Calculated properties

Sr4BiPI2 [P2/m]
functional: r2SCAN+rVV10
electron DOS effective mass: 0.82 mₑ
effective conduction band density of states (300 K): 1.9e+19 per cm³
energy distance from the lowest conduction band to the next: 0.01 eV
hole effective mass mh*: 0.80 mₑ
hole DOS effective mass: 1.8 mₑ
valence band effective density of states Nv at 300 K: 5.9e+19 per cm³

MgAu6Sb [P4/mmm]
functional: r2SCAN
density of states at the Fermi energy including spin-orbit interaction: 0.34 per eV per atom

Nb2RuB2 [P4/mnc]
functional: r2SCAN
Ru quadrupolar coupling magnitude: 29.1 MHz
highest pure quadrupole resonance frequency of ruthenium: 8.74 MHz
B-site Vzz: -0.30 ×10²¹ V/m²
asymmetry parameter η of the B EFG tensor: 0.14
B quadrupolar coupling magnitude: 0.290 MHz
highest pure quadrupole resonance frequency of boron: 0.146 MHz

ordered In0.5Al0.5Te [I4/mcm]
functional: r2SCAN+rVV10
incompressibility K: 27.3 GPa